DFT-LDA predicts that the antipolar Pbca phase of Hf0.5Zr0.5O2 with Ga substituted on 6.25% of the cation sites and 1.56% of the O sites vacant for charge compensation (epitaxially strained to the (001) plane of the polar phase at -1% biaxial strain, in its own lowest-energy orientation, single Hf15Zr15Ga2O63 SQS) (remark: not checked against measurements) has an energy relative to the polar Pca21 film of -9.0 meV per formula unit.

HSE06 hybrid DFT gives YCu2Si2 [I4/mmm, #139] (remark: not checked against measurements) a ballistic conductance per area (across the (001) plane) of 0.460 ×10¹⁵ S/m², a ballistic conductance per area (across the (100) plane) of 0.452 ×10¹⁵ S/m², a ballistic conductance per area (across the (110) plane) of 0.426 ×10¹⁵ S/m², a ballistic conductance per area (across the (101) plane) of 0.457 ×10¹⁵ S/m², a ballistic conductance per area (across the (111) plane) of 0.433 ×10¹⁵ S/m² and a ballistic conductance per area (mean over all planes) of 0.455 ×10¹⁵ S/m².

HSE06 hybrid DFT predicts that a Se atom occupying an O lattice site (SeO) in monoclinic HfO2 [P2_1/c, #14] (4-fold Hf-coordinated O site, mean distance 2.20 Å, total magnetic moment 0 μB for q = +4 and 1 μB for q = +3, metastable configuration for q = +3) (remark: it has rearranged away from the named sites; one charge is never the lowest (negative U); such barriers missed their lab check, and real ones can be far lower) has a Marcus capture barrier (electron capture at charge +4) of 0.13 eV.

r2SCAN meta-GGA gives an H atom (of a hydroxyl; nearest O at 1.001 and 1.63 Å; its O has Ga at 1.84 Å (which has 4 O), Zn at 2.00 Å (5 O)) at interstitial H (charge -1; as a hydroxyl; nearest metals Ga at 2.2 Å, In at 2.5 Å, Zn at 2.6 Å, Ga at 2.7 Å and Ga at 2.8 Å) in amorphous InGaZnO4 cooled from the melt at 3 K/ps (remark: such values missed their lab check, which had only other elements; a learned potential made the glass; it may ionize in a larger cell; metals trap two of the electrons, and in HSE06 such forms are almost never as stable as charge +1; includes a lasting rearrangement of the glass) a quadrupole coupling C_Q of ²H of 0.186 MHz and a field-gradient asymmetry η of 0.15.

r2SCAN+rVV10 on rescaled rev-vdW-DF2 geometries gives As in place of one N atom in the top plane of the N-terminated ε-TaN(10-11) surface (As relaxes off the site) (remark: the same calculation in rev-vdW-DF2 missed its lab check on pure metals; metastable, as the impurity lies lower away from the site) a substitution energy (As taken from gaseous AsH3 minus 3/2 H2, N returned to gaseous NH3 minus 3/2 H2) of -0.43 eV and a segregation energy (from the like site 4.8 Å deep, negative if this site is favored) of -5.26 eV.

harmonic transition-state theory on optB88-vdW//rev-vdW-DF2 gives cyclo[CH(O)CHCH2CH2CHCH](ads) + O(ads) → cyclo[CH(O)CHCH2CHCHCH](ads) + OH(ads) on Rh(211) (remark: the same calculation in rev-vdW-DF2 missed its lab check on barriers) a log10 of the forward rate constant in s⁻¹ (200 °C, per site at unit coverages) of 3.4, a log10 of the forward rate constant in s⁻¹ (300 °C, per site at unit coverages) of 5.0, a log10 of the forward rate constant in s⁻¹ (400 °C, per site at unit coverages) of 6.2 and a log10 of the backward rate constant in s⁻¹ (300 °C, per site at unit coverages) of -0.7.

r2SCAN on r2SCAN+rVV10 geometries gives a surface O atom (bonded to H and Si, and to Hf of the adsorbate; 0.3 Å below the adsorbate-free surface's top heavy atom) beside the adsorbed product of the step O-H* + O-Hf(OMe)3* → (O)2Hf(OMe)2* + MeOH (earlier: Hf(OMe)4 monomer binds at O-H and loses OMe as MeOH) on amorphous SiO2 with 4.1 OH per nm² (coverage 0.69 per nm²) (remark: one small patch, and a learned potential made the glass; the surface is metastable, as it has a lower form; the product may have lower forms) a Bader charge of O (ground state) of -1.45 e and a Bader charge of O (with the core hole, counting its charge) of -1.03 e.

r2SCAN+rVV10 predicts that HfCl4 adsorbed on a full inhibitor layer of pivalic acid (bound by tBuCOOH → C5H9O2* + ½ H2; 3.8 per nm²) on Ru(0001) (clean surface) (simulation cell cross-section 1.57 nm²) (remark: not checked against measurements) has a molecular adsorption energy (negative if bound) of -0.58 eV.

r2SCAN meta-GGA predicts that an In atom (with a share of the trapped electrons; neighbours O at 2.15, 2.21, 2.32, 2.44 and 2.62 Å; nearest metal Ga at 2.66 Å; 1.79 Å from the defect) at an O vacancy (charge 0; the missing O was bonded to 3 In and 1 Ga; nearest metals Ga at 1.5 Å, In at 1.8 Å, In at 2.4 Å, In at 3.3 Å and Ga at 3.3 Å) in In-Ga-O in the amorphous phase (In:Ga at. ratio 3:1) (remark: a learned potential made the glass) has a gain of s electrons in the atom's sphere (relative to the same atom without the defect) of 0.12.

detailed balance with unit sticking on RPBE//rev-vdW-DF2 predicts that AlH2(iPr-amd) adsorbed on Al/Ni-terminated NiAl(110) (iPr-amd: N,N'-diisopropylacetamidinate) (remark: the same calculation in rev-vdW-DF2 missed its lab check on binding energies) has a log10 of the desorption rate constant in s⁻¹ (200 °C) of 7.2, a log10 of the desorption rate constant in s⁻¹ (300 °C) of 9.1 and a log10 of the desorption rate constant in s⁻¹ (400 °C) of 10.4.

rev-vdW-DF2//r2SCAN+rVV10 predicts that the reaction N-H* + WF6 → N-WF5* + HF on amorphous Si3N4 surface with 4.3 NH2 nm⁻² and 4.3 NH nm⁻² (simulation cell cross-section 1.16 nm²) (remark: not checked against measurements; its edge-sharing tetrahedra may be unusually reactive; one patch of a glass that a learned potential made; the slab has a lower form) has a reaction energy (from the separated reactants to the adsorbed products) of -0.39 eV, a reaction energy (from the separated reactants to the separated products) of -0.11 eV and a desorption energy of the gaseous product of 0.28 eV.

DFT (PBEsol) gives Bi_4 on clean α-Al2O3(0001) (no reaction with the surface) (remark: the same calculation in r2SCAN+rVV10 missed its lab check; the flat form isn't level) an energy of the heaped or upright form less the flat-lying form of -0.67 eV.

optB88-vdW//rev-vdW-DF2 predicts that Mo(s) formation from MoBr4(g) and 2 CH3OH(g) with 2 HCHO(g) and 4 HBr(g) as by-products (remark: this method missed its lab check, putting depositions too far uphill) has an electronic reaction energy of 3.39 eV, a reaction free energy with each gas at 1 bar (200 °C) of 1.03 eV, a reaction free energy with each gas at 1 bar (300 °C) of 0.66 eV and a reaction free energy with each gas at 1 bar (400 °C) of 0.29 eV.

PBEsol ΔSCF on r2SCAN+rVV10 geometries predicts that a surface O atom (bonded to H and Si, and to Al of the adsorbate; donating an H bond to O; level with the adsorbate-free surface's top heavy atom) beside intact adsorbed AlMe2(OiPr) on OH/H-terminated Si(100)-(2×1) (one of each per dimer, all OH on the same side of the dimer row) (at a coverage of 0.85/nm²) (remark: its lab check passed, but had no case like this) has a core-level O 1s binding energy (from the vacuum level of the adsorbate-free surface, calibrated to one measured line) of 537.44 eV.

HSE06 (relaxed in HSE06) gives N_O in amorphous In-Zn oxide (In:Zn = 2:1) (at an O site with original In–O bond lengths of 2.13, 2.17, 2.18 and 2.24 Å) (remark: a learned potential made the glass; not checked against measurements, and a related check on crystals missed; the RPA puts such levels lower in energy; one site in one model; the glass itself moved as HSE06 relaxed it) a transition level below conduction band (+1/-1) of 0.18 eV.

DD-r2SCAN gives substitutional Sc (ScC) in cubic diamond (C) (ground-state configuration in each charge state) a relaxation volume (charge -1, Fermi level at the valence band top) of 13.7 Å³, a relaxation volume (charge -1, Fermi level at the conduction band bottom) of 12.8 Å³, a slope of the formation energy with tensile biaxial strain in the (001) plane (charge -1, Fermi level at the valence band top) of -717 meV/% and a slope of the formation energy with tensile strain under uniaxial stress along [110] (charge -1, Fermi level at the valence band top) of -355 meV/%.

r2SCAN+rVV10//rev-vdW-DF2 gives the elementary step CHCCHCHC* + * → CHCCH* + CHC* on Cu(111) (remark: not checked against measurements) a reaction energy (each species adsorbed separately) of 0.82 eV.

RPBE//rev-vdW-DF2 gives the reaction Ni(EtCp)* + H* → Ni* + EtCpH* on Ni(111) (EtCpH: 1-ethylcyclopentadiene) (remark: only an estimate, as no saddle converged) an activation barrier from the separately adsorbed reactants of 2.13 eV.

r2SCAN meta-GGA gives the Ir vacancy on Ir/Si-terminated MnP-type IrSi(010) (ideal cut) (remark: this method missed its lab check on pure metals' adatoms; the perfect crystal would probably distort at 0 K; a lower path may exist; this ideal face wouldn't be stable in equilibrium; the crystal distorts easily, so it may depend on the cell) a migration barrier (along [100]) of 1.13 eV and a migration barrier (across [100]) of 2.57 eV.

harmonic transition-state theory on rev-vdW-DF2 predicts that the reaction PF2* → PF* + F* on Ru/Si-terminated CsCl-type RuSi(110) (remark: this method missed its lab check on barriers) has a log10 of the forward rate constant in s⁻¹ (200 °C) of 4.6, a log10 of the forward rate constant in s⁻¹ (300 °C) of 6.0, a log10 of the forward rate constant in s⁻¹ (400 °C) of 7.0 and a log10 of the backward rate constant in s⁻¹ (300 °C, per site at unit coverages) of 7.1.

r2SCAN meta-GGA gives an O atom (bonded to 2 In and 2 Zn; 3.69 Å from the defect) at interstitial H (charge +1; as a hydroxyl; nearest metals Zn at 2.4 Å, Zn at 2.4 Å, Zn at 2.5 Å, Zn at 2.9 Å and Zn at 2.9 Å) in In-Zn-O in the amorphous phase (In:Zn at. ratio 1:3) (remark: such values missed their lab check; a learned potential made the glass) a quadrupole coupling C_Q of ¹⁷O of 2.58 MHz and a field-gradient asymmetry η of 0.34.

ωB97M-V//ωB97X-D3(BJ) gives the gas-phase conversion of the N,N'-dimethylacetamidinate complex Ir(Me-amd)(CO) to IrH(Me-amd)(NH2)(CO) by oxidative addition of NH3 (Me-amd: N,N'-dimethylacetamidinate) (remark: this method missed its lab check on transition metals' reaction enthalpies) a reaction enthalpy at 298 K of -123.9 kJ/mol, a Gibbs energy of reaction at 100 °C and 1 bar of -62.7 kJ/mol, a Gibbs energy of reaction at 200 °C and 1 bar of -46.4 kJ/mol, a Gibbs energy of reaction at 300 °C and 1 bar of -30.4 kJ/mol and a Gibbs energy of reaction at 400 °C and 1 bar of -14.6 kJ/mol.

DD-PBE0 on HSE06 geometries gives the P-vacancy pair (PC–VC) in 4H-SiC (4H polytype, charge +2, spin 1/2, on the quasi-cubic site of C and the quasi-cubic site of C, about C1 symmetry, nucleus: C with 4 Si at 1.85 to 1.90 Å, 3.68 Å from the atom with the most spin, mean of 2 alike) an isotropic ¹³C hyperfine coupling a of 13.4 MHz, an axial ¹³C hyperfine coupling b (A∥ = a + 2b) of 2.94 MHz and a net spin on the atom (in its Voronoi cell) of 0.029 electrons.

r2SCAN meta-GGA predicts that a free-standing (110) slab, 1.35 nm thick, of W [Im-3m, #229] (number of atomic layers N = 6) (remark: not checked against measurements) has an excess energy over the bulk crystal (0 K) of 0.521 eV/atom and an excess energy per nominal surface area (0 K) of 3.52 J/m².